Relaxed structures from a DFT study of Na on Mg's site next to Ti on Mg's site in MgO (Fm-3m)

They can include metastable forms and reference structures, such as a clean host or a free molecule. Learned potentials proposed many of the starting structures, and made any amorphous part.

A periodic cell (Mg78NaO80Ti, charge +1), relaxed in HSE06:
160
Lattice="4.2019 8.4039 -8.4039 8.4039 8.4039 4.2019 8.4039 -8.4039 4.2019" pbc="T T T"
Mg 4.197 6.297 -6.306
O 6.304 6.308 -6.289
Mg 6.303 8.358 -6.329
O 8.399 8.409 -6.29
O 8.405 2.103 -4.197
Mg 10.498 2.105 -4.203
O 12.623 2.1 -4.188
Mg 4.204 4.196 -4.203
O 6.306 4.198 -4.204
Mg 8.404 4.196 -4.203
O 10.494 4.2 -4.21
Mg 12.62 4.207 -4.191
O 4.214 6.31 -4.205
Mg 6.302 6.262 -4.196
O 8.39 6.31 -4.201
Mg 10.513 6.294 -4.198
O 12.605 6.303 -4.201
Mg 8.434 8.366 -4.2
O 10.495 8.417 -4.202
O 6.302 8.496 -4.179
O 8.287 10.499 -4.196
Mg 10.555 10.504 -4.201
O 10.511 12.592 -4.187
O 12.612 14.709 -4.197
Mg 6.299 0.006 -2.1
O 8.4 -0.004 -2.099
Mg 10.496 -0.004 -2.104
O 12.609 0.005 -2.087
O 2.099 2.089 -2.124
Mg 4.202 2.105 -2.109
O 6.298 2.101 -2.095
Mg 8.393 2.098 -2.103
O 10.497 2.087 -2.084
Mg 12.563 2.119 -2.134
O 4.213 4.201 -2.115
Mg 6.3 4.197 -2.096
O 8.4 4.202 -2.101
Mg 10.483 4.207 -2.107
O 12.495 4.187 -2.085
Na 14.706 4.233 -2.132
O 6.302 6.31 -2.11
Mg 8.404 6.299 -2.095
O 10.492 6.313 -2.101
Mg 12.621 6.293 -2.106
Mg 16.793 6.293 -2.104
O 14.707 6.415 -2.087
Mg 6.3 8.37 -2.067
O 8.395 8.413 -2.109
Mg 10.512 8.397 -2.099
O 12.593 8.417 -2.102
Mg 14.708 8.424 -2.105
Mg 8.432 10.503 -2.065
O 10.492 10.505 -2.116
Mg 12.611 10.505 -2.098
O 14.711 10.51 -2.104
Mg 16.809 10.505 -2.094
Mg 10.509 12.609 -2.098
O 12.609 12.607 -2.1
Mg 14.709 12.6 -2.101
O 14.706 2.004 -1.936
Mg 2.101 2.125 -0.054
Mg 6.301 -2.095 0.005
O 8.398 -2.101 -0.006
Mg 10.498 -2.104 -0.001
Mg 0 0 -0.001
O 2.101 0.014 0.009
Mg 4.201 0 -0.003
O 6.296 0 0.001
Mg 8.396 -0.004 0
O 10.512 0.014 -0.001
Mg 12.574 -0.038 0.002
O 4.183 2.099 0.013
Mg 6.304 2.104 -0.003
O 8.394 2.098 0.004
Mg 10.454 2.1 -0.001
O 12.72 2.095 0.005
Ti 14.705 2.124 -0.024
Mg 4.187 4.207 0.012
O 6.31 4.2 -0.007
Mg 8.396 4.204 0.001
O 10.497 4.188 0.013
Mg 12.563 4.236 -0.019
Mg 16.849 4.236 -0.018
Mg 6.3 6.294 0.011
O 8.401 6.305 0
Mg 10.498 6.307 -0.005
O 12.621 6.291 0.001
O 16.791 6.291 0.003
Mg 18.915 6.308 -0.003
Mg 14.706 6.359 -0.024
Mg 8.406 8.399 0.006
O 10.503 8.402 -0.005
Mg 12.605 8.411 -0.005
O 14.706 8.425 0.013
Mg 16.807 8.411 -0.003
O 18.911 8.405 0.007
Mg 10.51 10.502 0
O 12.603 10.507 -0.006
Mg 14.706 10.507 0.003
O 10.503 12.605 -0.009
O 14.705 4.037 0.097
O 14.705 2.078 2.008
Mg 6.306 -4.201 2.108
O 8.391 -4.204 2.086
Mg 10.505 -4.196 2.081
Mg 4.209 -2.108 2.099
O 6.3 -2.1 2.102
Mg 8.408 -2.106 2.103
O 10.506 -2.089 2.084
Mg 12.598 -2.112 2.108
Mg 6.309 -0.006 2.1
O 8.404 -0.002 2.1
Mg 10.5 -0.008 2.107
O 12.613 0.008 2.092
Mg 4.243 2.119 2.068
O 6.307 2.087 2.118
Mg 8.405 2.096 2.102
O 10.515 2.101 2.084
Mg 12.575 2.098 2.138
O 4.311 4.187 2.118
Mg 6.323 4.208 2.098
O 8.406 4.2 2.105
Mg 10.499 4.206 2.103
O 12.607 4.19 2.095
Mg 14.704 4.229 2.146
O 16.802 4.19 2.094
O 6.314 6.314 2.107
Mg 8.405 6.307 2.102
O 10.507 6.304 2.099
Mg 12.604 6.307 2.1
O 14.703 6.294 2.087
Mg 16.805 6.305 2.101
O 18.907 6.303 2.101
O 8.406 8.408 2.103
Mg 10.506 8.404 2.095
O 12.603 8.403 2.101
O 10.504 -4.215 4.09
Mg 10.505 -2.115 4.216
O 12.608 -2.1 4.202
Mg 8.414 -0.006 4.206
O 10.509 0.013 4.189
Mg 12.599 -0.008 4.213
O 14.707 0.01 4.196
O 8.414 2.102 4.2
Mg 10.503 2.1 4.205
O 12.62 2.102 4.194
Mg 14.706 2.095 4.242
O 16.793 2.099 4.191
Mg 8.411 4.204 4.205
O 10.508 4.202 4.201
Mg 12.6 4.205 4.208
O 14.703 4.188 4.193
Mg 16.809 4.205 4.206
Mg 10.506 6.3 4.195
O 12.605 6.303 4.202
O 12.62 0.013 6.305
Mg 14.706 -0.003 6.31
O 14.712 2.101 6.31
Mg 16.809 2.105 6.302
O 12.606 4.203 6.3

A periodic cell (Mg78NaO80Ti, net moment 1 μB), relaxed in HSE06:
160
Lattice="4.2019 8.4039 -8.4039 8.4039 8.4039 4.2019 8.4039 -8.4039 4.2019" pbc="T T T"
Mg 4.196 6.301 -6.306
O 6.304 6.307 -6.295
Mg 6.303 8.372 -6.336
O 8.411 8.396 -6.298
O 8.402 2.103 -4.202
Mg 10.501 2.104 -4.202
Mg 4.205 4.2 -4.201
O 6.306 4.203 -4.204
Mg 8.403 4.2 -4.205
O 10.491 4.203 -4.214
Mg 12.622 4.204 -4.189
O 4.211 6.311 -4.204
Mg 6.302 6.287 -4.199
O 8.394 6.311 -4.202
Mg 10.512 6.297 -4.199
Mg 8.434 8.387 -4.204
O 10.506 8.407 -4.202
O 6.303 8.465 -4.192
O 8.397 10.502 -4.202
Mg 10.526 10.506 -4.204
O 10.52 12.603 -4.187
Mg 12.609 12.607 -4.199
Mg 6.301 0.001 -2.102
O 8.4 -0.005 -2.102
Mg 10.499 -0.001 -2.106
O 12.598 -0.007 -2.096
O 14.707 1.985 -2.067
O 2.102 2.089 -2.116
Mg 4.201 2.105 -2.102
O 6.302 2.101 -2.099
Mg 8.398 2.097 -2.104
O 10.49 2.088 -2.1
Mg 12.592 2.119 -2.121
O 4.216 4.204 -2.115
Mg 6.301 4.201 -2.098
O 8.399 4.204 -2.105
Mg 10.485 4.204 -2.108
O 12.492 4.196 -2.094
Na 14.707 4.217 -2.123
O 6.303 6.313 -2.108
Mg 8.404 6.305 -2.098
O 10.491 6.315 -2.102
Mg 12.622 6.288 -2.105
Mg 16.792 6.288 -2.103
O 14.707 6.412 -2.091
Mg 6.301 8.39 -2.072
O 8.398 8.411 -2.106
Mg 10.511 8.401 -2.099
O 12.595 8.416 -2.1
Mg 14.707 8.419 -2.102
Mg 8.421 10.506 -2.083
O 10.503 10.505 -2.103
Mg 12.606 10.505 -2.099
O 14.708 10.51 -2.101
Mg 16.809 10.505 -2.097
Mg 10.508 12.607 -2.098
O 12.61 12.608 -2.097
Mg 14.707 12.604 -2.1
Mg 6.303 -2.095 0.005
O 8.401 -2.101 -0.003
Mg 10.5 -2.101 -0.001
Mg 0 0.002 -0.001
O 2.102 -0.006 -0.008
Mg 4.203 0.001 -0.002
O 6.301 -0.001 -0.002
Mg 8.4 -0.002 -0.001
O 10.503 0.005 -0.002
Mg 12.575 -0.017 -0.002
Mg 2.102 2.121 -0.006
O 4.2 2.098 0.001
Mg 6.304 2.104 -0.001
O 8.4 2.098 -0.001
Mg 10.483 2.102 -0.005
O 12.612 2.099 -0.001
Ti 14.706 2.126 -0.017
Mg 4.187 4.204 0.013
O 6.314 4.203 -0.011
Mg 8.4 4.203 -0.001
O 10.488 4.199 0.011
Mg 12.572 4.219 -0.02
Mg 16.84 4.219 -0.019
Mg 6.3 6.298 0.009
O 8.401 6.307 -0.001
Mg 10.5 6.304 -0.005
O 12.614 6.293 0.002
Mg 14.706 6.318 -0.02
O 16.799 6.293 0.003
Mg 18.912 6.305 -0.004
Mg 8.406 8.403 0.005
O 10.505 8.401 -0.002
Mg 12.609 8.405 -0.004
O 14.706 8.417 0.013
Mg 16.804 8.405 -0.004
O 18.907 8.403 0.002
Mg 10.51 10.501 0.002
O 12.606 10.507 -0.002
Mg 14.706 10.506 0.003
O 10.508 12.607 -0.004
O 14.706 4.103 0.114
O 4.199 -4.2 2.099
Mg 6.306 -4.201 2.105
O 8.393 -4.202 2.087
Mg 10.507 -4.2 2.086
Mg 4.208 -2.103 2.099
O 6.303 -2.1 2.101
Mg 8.409 -2.105 2.104
O 10.507 -2.089 2.086
Mg 12.599 -2.106 2.106
Mg 6.308 -0.002 2.099
O 8.404 -0.003 2.1
Mg 10.5 -0.004 2.105
O 12.61 0.005 2.096
Mg 4.215 2.119 2.082
O 6.316 2.088 2.104
Mg 8.405 2.097 2.101
O 10.505 2.101 2.096
Mg 12.587 2.101 2.119
O 14.705 2.091 2.099
O 4.315 4.196 2.109
Mg 6.322 4.204 2.097
O 8.406 4.202 2.104
Mg 10.499 4.203 2.101
O 12.597 4.197 2.105
Mg 14.705 4.219 2.147
O 16.812 4.196 2.106
O 6.315 6.314 2.104
Mg 8.405 6.307 2.101
O 10.505 6.302 2.098
Mg 12.605 6.302 2.1
O 14.705 6.299 2.099
Mg 16.805 6.301 2.1
O 18.907 6.302 2.101
O 8.405 8.407 2.101
Mg 10.507 8.405 2.099
O 12.606 8.401 2.1
O 10.506 -4.207 4.088
O 8.406 -6.305 4.204
O 8.404 -2.1 4.201
Mg 10.505 -2.118 4.217
O 12.608 -2.099 4.2
Mg 8.411 -0.004 4.206
O 10.506 0.012 4.191
Mg 12.598 -0.004 4.211
O 14.707 0.003 4.202
O 8.408 2.102 4.203
Mg 10.502 2.1 4.203
O 12.608 2.103 4.202
Mg 14.706 2.098 4.222
O 16.805 2.099 4.2
O 10.503 4.203 4.204
Mg 12.599 4.203 4.207
O 14.703 4.199 4.204
Mg 16.811 4.203 4.207
O 8.408 6.304 4.204
Mg 10.505 6.3 4.194
O 12.605 6.301 4.202
O 12.618 0.012 6.305
Mg 14.705 -0.002 6.307
O 14.709 2.102 6.305
Mg 16.812 2.105 6.305

A periodic cell (Mg78NaO80Ti, charge -1, net moment 2 μB), relaxed in HSE06:
160
Lattice="4.2019 8.4039 -8.4039 8.4039 8.4039 4.2019 8.4039 -8.4039 4.2019" pbc="T T T"
Mg 4.199 8.385 -8.387
Na 4.21 6.312 -6.303
O 6.418 6.302 -6.302
Mg 6.285 8.386 -6.302
O 10.503 12.604 -4.299
O 8.403 2.101 -4.202
Mg 10.507 2.099 -4.2
Mg 4.197 4.218 -4.205
O 6.306 4.199 -4.195
Mg 8.401 4.204 -4.203
O 10.502 4.203 -4.199
Mg 12.601 4.201 -4.203
Mg 6.283 6.301 -4.218
O 8.416 6.302 -4.188
Mg 10.503 6.303 -4.2
O 12.6 6.304 -4.197
O 6.303 8.405 -4.2
Mg 8.401 8.399 -4.208
O 10.505 8.401 -4.204
O 8.404 10.505 -4.202
Mg 10.507 10.511 -4.211
Mg 12.602 12.622 -4.199
O 4.198 6.301 -4.087
Mg 6.297 0.005 -2.102
O 8.386 0.014 -2.103
Mg 10.521 -0.006 -2.102
O 12.604 0.116 -2.101
O 2.099 2.092 -2.089
Mg 4.198 2.102 -2.098
O 6.3 2.101 -2.101
Mg 8.402 2.1 -2.103
O 10.491 2.115 -2.102
Mg 12.605 2.115 -2.101
O 14.718 2.113 -2.101
O 4.207 4.189 -2.076
Mg 6.297 4.205 -2.101
O 8.402 4.202 -2.1
Mg 10.5 4.202 -2.102
O 12.604 4.207 -2.102
Mg 14.709 4.201 -2.103
O 6.312 6.304 -2.088
Mg 8.398 6.302 -2.103
O 10.506 6.302 -2.098
Mg 12.605 6.302 -2.101
O 14.704 6.304 -2.105
O 8.399 8.401 -2.101
Mg 10.5 8.396 -2.102
O 12.606 8.397 -2.101
Mg 14.712 8.402 -2.1
Mg 8.389 10.492 -2.104
O 10.491 10.459 -2.102
Mg 12.621 10.477 -2.101
O 14.721 10.488 -2.1
Mg 16.808 10.505 -2.1
O 12.642 12.487 -2.101
Ti 10.521 12.623 -2.102
Mg 14.7 12.623 -2.1
Mg 6.301 -2.103 0.001
O 8.39 -2.103 0.009
Mg 10.52 -2.104 -0.004
O 2.101 -0.002 0
Mg 4.198 -0.006 0.005
O 6.302 -0.002 -0.003
Mg 8.406 -0.003 -0.004
O 10.501 0.004 0.005
Mg 12.603 -0.018 -0.017
Mg 2.095 2.094 0.006
O 4.201 2.096 0.001
Mg 6.302 2.097 -0.003
O 8.403 2.098 -0.004
Mg 10.508 2.099 -0.003
O 12.604 2.114 0.011
Mg 14.701 2.099 -0.006
Mg 4.201 4.198 0.001
O 6.304 4.2 -0.004
Mg 8.406 4.198 -0.005
O 10.507 4.203 -0.005
Mg 12.604 4.202 0.001
O 14.703 4.203 -0.005
Mg 16.813 4.204 -0.009
Mg 6.302 6.306 -0.004
O 8.407 6.304 -0.005
Mg 10.506 6.303 0.001
O 12.608 6.303 -0.003
Mg 14.705 6.302 -0.005
O 16.795 6.302 -0.014
Mg 18.925 6.3 0.002
Mg 8.404 8.407 -0.001
O 10.505 8.401 0.001
Mg 12.603 8.403 0.005
O 14.704 8.402 -0.001
Mg 16.81 8.402 0.001
O 18.905 8.408 -0.006
Mg 10.507 10.511 0.008
O 12.604 10.491 0.012
Mg 14.703 10.508 -0.002
O 10.501 -4.204 0.095
Mg 6.302 -4.206 2.103
O 8.393 -4.202 2.11
Mg 10.506 -4.2 2.121
Mg 4.215 -2.101 2.102
O 6.303 -2.101 2.104
Mg 8.404 -2.102 2.101
O 10.489 -2.093 2.125
Mg 12.602 -2.102 2.117
O 4.214 0.011 2.102
Mg 6.303 0.002 2.098
O 8.401 -0.001 2.099
Mg 10.507 -0.002 2.101
O 12.603 0.012 2.114
Mg 14.698 -0.006 2.097
Mg 4.201 2.099 2.099
O 6.303 2.094 2.088
Mg 8.404 2.102 2.097
O 10.504 2.101 2.101
Mg 12.602 2.098 2.099
O 14.702 2.097 2.1
Mg 6.308 4.205 2.08
O 8.413 4.189 2.075
Mg 10.502 4.205 2.1
O 12.606 4.202 2.101
Mg 14.696 4.198 2.1
O 16.761 4.189 2.099
O 6.292 6.311 2.075
Mg 8.404 6.302 2.084
O 10.518 6.302 2.088
Mg 12.602 6.303 2.104
O 14.701 6.304 2.096
Mg 16.78 6.319 2.099
O 18.789 6.34 2.1
O 8.404 8.415 2.087
Mg 10.499 8.399 2.106
O 12.606 8.403 2.103
O 8.402 6.3 4.086
O 8.401 -6.291 4.192
O 10.5 -4.201 4.206
Mg 10.501 -2.098 4.204
O 12.601 -2.099 4.204
Mg 8.402 0 4.197
O 10.502 0.002 4.206
Mg 12.605 0.005 4.202
O 14.706 0.005 4.199
O 8.402 2.088 4.19
Mg 10.501 2.104 4.204
O 12.606 2.103 4.202
Mg 14.705 2.102 4.202
O 16.807 2.104 4.2
O 10.509 4.199 4.197
Mg 12.603 4.205 4.206
O 14.704 4.2 4.204
Mg 16.813 4.205 4.208
Mg 10.486 6.3 4.22
O 12.619 6.302 4.191
O 12.599 -4.202 6.29
Mg 12.61 -2.102 6.3
O 12.607 0 6.301
Mg 14.711 -0.002 6.302
O 14.706 2.099 6.302
Mg 16.808 2.099 6.307
O 12.618 4.189 6.305

A periodic cell (Mg78NaO80Ti, charge +1), relaxed in DD-r2SCAN (33.3% exact exchange):
160
Lattice="4.1658 8.3316 -8.3316 8.3316 8.3316 4.1658 8.3316 -8.3316 4.1658" pbc="T T T"
Mg 4.16 6.243 -6.252
Mg 6.248 8.285 -6.277
O 6.25 6.254 -6.236
O 8.327 8.337 -6.236
O 8.332 2.085 -4.162
Mg 10.408 2.087 -4.167
O 12.513 2.082 -4.153
Mg 4.167 4.161 -4.167
O 6.251 4.163 -4.168
Mg 8.331 4.161 -4.167
O 10.404 4.165 -4.173
Mg 12.512 4.172 -4.155
Mg 6.248 6.21 -4.16
Mg 10.422 6.24 -4.162
O 4.177 6.256 -4.169
O 8.318 6.256 -4.166
Mg 8.363 8.293 -4.165
O 10.405 8.345 -4.166
O 8.219 10.41 -4.161
Mg 10.462 10.414 -4.166
O 10.421 12.485 -4.152
O 12.503 14.583 -4.161
O 6.248 8.423 -4.145
Mg 6.245 0.006 -2.083
O 8.328 -0.003 -2.081
Mg 10.405 -0.003 -2.087
O 12.501 0.006 -2.07
O 2.08 2.072 -2.105
Mg 4.165 2.088 -2.09
O 6.244 2.084 -2.078
Mg 8.321 2.08 -2.085
O 10.407 2.071 -2.067
Mg 12.455 2.102 -2.118
O 4.176 4.166 -2.096
Mg 6.245 4.161 -2.078
O 8.327 4.166 -2.083
Mg 10.392 4.172 -2.089
O 12.39 4.152 -2.068
Na 14.579 4.198 -2.115
Mg 8.332 6.245 -2.077
Mg 12.512 6.239 -2.089
Mg 16.648 6.239 -2.087
O 6.248 6.256 -2.092
O 10.402 6.259 -2.083
O 14.58 6.359 -2.07
O 8.322 8.342 -2.092
Mg 10.422 8.326 -2.081
O 12.485 8.345 -2.084
Mg 14.581 8.352 -2.087
O 10.403 10.415 -2.098
Mg 12.502 10.415 -2.081
O 14.584 10.421 -2.086
Mg 16.664 10.415 -2.076
Mg 10.419 12.501 -2.08
O 12.5 12.499 -2.082
Mg 14.582 12.492 -2.083
Mg 6.246 8.297 -2.048
Mg 8.362 10.414 -2.046
O 14.579 1.989 -1.927
Mg 6.247 -2.076 0.005
O 8.326 -2.083 -0.006
Mg 10.407 -2.085 -0.002
O 2.083 0.013 0.008
Mg 4.165 0 -0.003
O 6.242 0.001 0.001
Mg 8.324 -0.003 0
O 10.421 0.014 -0.001
Mg 12.464 -0.038 0.001
Mg 2.083 2.108 -0.048
O 4.148 2.081 0.012
Mg 6.249 2.087 -0.003
O 8.322 2.08 0.003
Mg 10.366 2.083 -0.002
O 12.607 2.078 0.005
Ti 14.579 2.106 -0.023
Mg 4.15 4.171 0.011
O 6.255 4.165 -0.007
Mg 8.324 4.168 0
O 10.407 4.153 0.012
Mg 12.455 4.202 -0.019
Mg 16.703 4.202 -0.019
Mg 6.245 6.241 0.011
O 12.511 6.239 0.001
O 16.648 6.239 0.003
O 8.329 6.251 -0.001
Mg 10.408 6.254 -0.005
Mg 14.579 6.299 -0.025
Mg 18.751 6.255 -0.003
Mg 8.334 8.327 0.007
O 10.412 8.331 -0.005
Mg 12.497 8.339 -0.005
Mg 16.661 8.339 -0.003
O 18.748 8.333 0.006
O 14.579 8.352 0.012
Mg 10.42 10.412 0
O 12.494 10.417 -0.006
Mg 14.579 10.417 0.003
O 10.413 12.497 -0.01
O 14.579 4.01 0.094
Mg 4.206 2.102 2.048
O 14.578 2.062 1.991
Mg 6.251 -4.164 2.09
O 8.319 -4.167 2.069
Mg 10.414 -4.161 2.063
Mg 4.172 -2.089 2.081
O 6.246 -2.081 2.083
Mg 8.335 -2.087 2.085
O 10.416 -2.071 2.066
Mg 12.489 -2.093 2.09
Mg 6.255 -0.005 2.081
O 8.331 -0.001 2.082
Mg 10.409 -0.007 2.088
O 12.505 0.009 2.073
O 6.252 2.07 2.099
Mg 8.333 2.079 2.084
O 10.424 2.083 2.067
Mg 12.465 2.081 2.12
O 4.271 4.152 2.099
Mg 6.269 4.173 2.079
O 8.334 4.165 2.087
Mg 10.408 4.17 2.085
O 12.499 4.154 2.076
Mg 14.578 4.195 2.128
O 16.657 4.154 2.076
O 14.577 6.241 2.07
O 18.744 6.249 2.082
O 6.259 6.26 2.088
Mg 8.332 6.253 2.084
O 10.416 6.25 2.081
Mg 12.495 6.254 2.082
Mg 16.66 6.252 2.083
O 8.333 8.336 2.084
Mg 10.415 8.333 2.077
O 12.495 8.332 2.083
O 10.414 -4.177 4.056
O 8.33 -2.081 4.166
Mg 10.414 -2.097 4.18
O 12.5 -2.081 4.165
Mg 8.342 -0.005 4.17
O 10.419 0.014 4.153
Mg 12.49 -0.007 4.177
O 14.581 0.01 4.16
O 8.341 2.085 4.164
Mg 10.412 2.083 4.169
O 12.511 2.085 4.158
Mg 14.579 2.078 4.205
O 16.649 2.082 4.155
Mg 8.338 4.169 4.169
O 10.418 4.167 4.165
Mg 12.492 4.169 4.172
O 14.576 4.153 4.158
Mg 16.665 4.17 4.17
Mg 10.415 6.246 4.159
O 12.496 6.249 4.166
Mg 8.331 8.332 4.164
Mg 16.665 2.088 6.249
O 12.497 4.167 6.246
O 12.511 0.013 6.251
Mg 14.579 -0.002 6.256
O 14.585 2.084 6.255

A periodic cell (Mg78NaO80Ti, net moment 1 μB), relaxed in DD-r2SCAN (33.3% exact exchange):
160
Lattice="4.1658 8.3316 -8.3316 8.3316 8.3316 4.1658 8.3316 -8.3316 4.1658" pbc="T T T"
Mg 4.16 6.247 -6.251
Mg 6.248 8.298 -6.283
O 6.249 6.252 -6.241
O 8.338 8.325 -6.244
O 8.329 2.085 -4.166
Mg 10.41 2.086 -4.166
Mg 4.169 4.164 -4.165
O 6.251 4.168 -4.168
Mg 8.33 4.164 -4.168
O 10.401 4.167 -4.177
Mg 12.514 4.168 -4.152
Mg 6.248 6.234 -4.163
Mg 10.422 6.242 -4.162
O 4.173 6.256 -4.168
O 8.322 6.256 -4.166
Mg 8.363 8.314 -4.168
O 10.415 8.334 -4.165
Mg 12.504 8.327 -4.161
O 6.248 8.388 -4.156
O 8.327 10.412 -4.165
Mg 10.434 10.416 -4.168
O 10.429 12.495 -4.151
Mg 12.5 12.499 -4.163
Mg 6.246 0.001 -2.084
O 8.328 -0.004 -2.083
Mg 10.407 -0.001 -2.088
O 12.49 -0.007 -2.078
O 14.58 1.97 -2.055
O 2.084 2.071 -2.097
Mg 4.164 2.087 -2.084
O 6.248 2.083 -2.081
Mg 8.325 2.08 -2.085
O 10.399 2.071 -2.082
Mg 12.482 2.101 -2.105
O 4.179 4.168 -2.096
Mg 6.246 4.165 -2.08
O 8.326 4.168 -2.086
Mg 10.394 4.168 -2.089
O 12.386 4.16 -2.076
Na 14.58 4.182 -2.105
Mg 12.513 6.234 -2.086
Mg 16.647 6.234 -2.085
O 6.248 6.258 -2.09
Mg 8.331 6.25 -2.08
O 10.401 6.26 -2.083
O 14.58 6.356 -2.074
Mg 6.246 8.316 -2.052
O 8.325 8.339 -2.087
Mg 10.421 8.329 -2.081
O 12.487 8.343 -2.082
Mg 14.58 8.347 -2.083
Mg 8.35 10.416 -2.063
O 10.412 10.415 -2.085
Mg 12.497 10.415 -2.081
O 14.581 10.42 -2.083
Mg 16.664 10.415 -2.079
Mg 10.418 12.499 -2.08
O 12.501 12.5 -2.079
Mg 14.58 12.496 -2.082
Mg 6.248 -2.077 0.006
O 8.328 -2.083 -0.003
Mg 10.409 -2.083 -0.001
O 2.083 -0.006 -0.008
Mg 4.166 0.001 -0.003
O 6.247 -0.001 -0.001
Mg 8.328 -0.002 -0.001
O 10.411 0.004 -0.001
Mg 12.465 -0.018 -0.002
Mg 2.083 2.103 -0.004
O 4.164 2.08 0.001
Mg 6.249 2.087 -0.001
O 8.328 2.081 -0.001
Mg 10.393 2.085 -0.005
O 12.5 2.081 0
Ti 14.579 2.108 -0.017
Mg 4.15 4.168 0.014
O 6.259 4.167 -0.01
Mg 8.327 4.167 -0.001
O 10.398 4.163 0.011
Mg 12.464 4.185 -0.019
Mg 16.695 4.185 -0.018
Mg 6.245 6.243 0.009
O 12.503 6.24 0.002
O 16.655 6.24 0.003
O 8.328 6.253 -0.001
Mg 10.41 6.251 -0.005
Mg 14.579 6.259 -0.02
Mg 18.749 6.251 -0.004
Mg 8.333 8.331 0.006
O 10.414 8.329 -0.002
Mg 12.5 8.333 -0.003
O 14.579 8.344 0.012
Mg 16.659 8.332 -0.004
O 18.744 8.331 0.002
Mg 10.419 10.411 0.002
O 12.498 10.416 -0.002
Mg 14.579 10.415 0.004
O 10.417 12.499 -0.004
O 14.579 4.079 0.112
O 4.163 -4.163 2.081
Mg 6.252 -4.165 2.088
O 8.321 -4.166 2.07
Mg 10.416 -4.164 2.068
Mg 4.172 -2.085 2.082
O 6.249 -2.082 2.084
Mg 8.336 -2.087 2.086
O 10.416 -2.071 2.068
Mg 12.49 -2.088 2.088
Mg 6.254 -0.001 2.081
O 8.332 -0.002 2.082
Mg 10.409 -0.004 2.087
O 12.501 0.005 2.078
Mg 4.18 2.101 2.062
O 6.261 2.071 2.086
Mg 8.332 2.079 2.083
O 10.413 2.083 2.079
Mg 12.476 2.084 2.103
O 14.578 2.074 2.083
O 4.275 4.16 2.091
Mg 6.267 4.169 2.08
O 8.333 4.166 2.086
Mg 10.408 4.168 2.083
O 12.489 4.161 2.087
Mg 14.578 4.186 2.129
O 16.667 4.161 2.088
O 10.414 6.248 2.08
Mg 12.496 6.249 2.082
O 14.578 6.247 2.082
Mg 16.661 6.248 2.083
O 18.744 6.249 2.083
O 6.26 6.26 2.086
Mg 8.332 6.253 2.083
O 8.332 8.334 2.083
Mg 10.416 8.333 2.081
O 12.497 8.329 2.082
O 10.415 -4.17 4.054
Mg 8.331 -8.33 4.164
O 8.332 -6.251 4.167
O 8.331 -2.082 4.165
Mg 10.414 -2.1 4.182
O 12.5 -2.08 4.164
O 10.416 0.012 4.155
Mg 12.489 -0.004 4.175
O 14.58 0.003 4.166
O 8.335 2.084 4.167
Mg 10.411 2.083 4.168
O 12.499 2.085 4.166
Mg 14.579 2.08 4.185
O 16.66 2.082 4.164
O 10.413 4.167 4.168
Mg 12.491 4.167 4.171
O 14.576 4.163 4.169
Mg 16.666 4.167 4.171
O 8.335 6.25 4.168
Mg 10.414 6.246 4.158
O 12.496 6.247 4.166
O 12.508 0.012 6.251
Mg 14.578 -0.002 6.253
O 14.581 2.084 6.25
Mg 16.667 2.087 6.251
